DFT results

Formula, System, Method, Remark, Result
Si–Si bond-breaking reaction between HF and the silicon model molecule Si(OH)₃-Si(OH)₃ in H2O solution, "3 further explicit waters, etchant at 1 mol/L, associative path", ωB97M-V/SMD//B3LYP-D4, this method missed its lab check, "relative electronic energy of the pre-reactive complex (separated reactants set to zero) -44.9 kJ/mol; electronic energy change from the separated reactants to the first transition state (forming the Si-F bond) -25.1 kJ/mol; ΔE_el (separated reactants → INT1 adduct) -37.2 kJ/mol; relative electronic energy of TS2 (Si–Si scission, separated reactants = 0) 6.3 kJ/mol; electronic energy of the post-cleavage intermediate Int2 (new ligand on the central atom) relative to the separated-reactant asymptote -21.3 kJ/mol; relative electronic energy of TS3 (transfer of 2 H, separated reactants = 0) 3.1 kJ/mol"
reaction Co(iPr-dad)2* → Co(iPr-dad)* + iPr-dad* on Si-terminated CoSi2(111) precovered with 2.0 N(CH3)2 per nm², "1.49 nm² cell, iPr-dad: 1,4-diisopropyl-1,4-diazabutadiene", RPBE//rev-vdW-DF2, "the barrier may be too high, as the path starts above the reactants' lowest state; DFT didn't follow the whole path", TS energy vs. gas-phase reactant 4.58 eV
P21/c monoclinic phase of HfO₂ with Ca dopants on 6.25% of cation sites and Nb co-dopants on 12.5%, "stress-free, one quasi-random Hf26Nb4Ca2O64 cell", r²SCAN+rVV10, -, mean net Bader charge of Nb 2.87 e; mean net Bader charge of Hf 2.72 e; mean net Bader charge of Ca 1.57 e; mean net Bader charge of O -1.33 e
outward diffusion of B at the Ru(10-10) surface, "1.4 B atoms/nm², from its most stable site 2.15 to 4.3 Å deep to that up to 2.15 Å deep", rev-vdW-DF2, not checked against measurements, overall electronic energy barrier (w/o ZPVE) 1.93 eV; zero-point energy correction to the barrier -0.03 eV; pre-exponential factor at 300 °C 1e+13 s⁻¹
the aqueous cleavage of the Si-O bond of SiF3-OSi(OH)3 (a cluster model of SiO2) by H3PO4, "2 further explicit waters, etchant at 1 mol/L, associative path", LC-ωPBE-D3(BJ)/SMD//B3LYP-D4, this method missed its lab check, "G(INT3, adduct) − G(separated reactants) at 25 °C 32.0 kJ/mol; G(product complex) − G(separated reactants) at 25 °C 24.0 kJ/mol"
diffusion of the pair of substitutional Cu and a vacancy on Ta sites along the (10-13) twin boundary in WC-type TaN, -, PBEsol, not checked against measurements; not relaxed in its magnetic state, E_seg relative to the same defect in bulk TaN (negative = bound) -3.22 eV
H₂F₃⁻-mediated Si–N bond breaking in the SiH(OH)₂-NHSiH₃ cluster model of silicon nitride in water, "3 further explicit waters, etchant at 1 mol/L, associative path", ωB97M-V/SMD//B3LYP-D4, this method missed its lab check, "relative electronic energy of the pre-reactive complex (separated reactants set to zero) -47.5 kJ/mol; electronic energy change from the isolated reactants to the first TS (silicon–fluorine bond formation and hydrogen transfer) -24.1 kJ/mol; ΔE_elec of the intermediate (adduct) vs. separated reactants -93.4 kJ/mol; TS2 electronic energy (Si-N bond breaks, vs. free reactants) -89.9 kJ/mol; product complex (PC) electronic energy relative to infinitely separated reactants -110.4 kJ/mol"
"amorphous multicomponent oxide with In, Ga and Zn cations in a mole ratio of 3:1:1", "In atom (with a share of the trapped electrons; neighbours O at 2.11, 2.17, 2.40 and 2.42 Å; nearest metal Zn at 2.57 Å; 2.39 Å from the defect) at an O vacancy holding one H (charge -1; as H on metal; the missing O was bonded to 2 In and 2 Zn; nearest metals Zn at 1.7 Å, Zn at 1.9 Å, In at 2.4 Å, Zn at 2.5 Å and Ga at 3.2 Å)", LAK ΔSCF on r²SCAN geometries, "not checked against measurements; a learned potential made the glass; it may ionize in a larger cell; metals trap two of the electrons, and in HSE06 such forms are almost never as stable as charge +1; includes a lasting rearrangement of the glass; without the cell's charged background, about 0.2 eV higher per unit of positive charge", ΔE_B(In 3d) with respect to the pristine-film In average -0.57 eV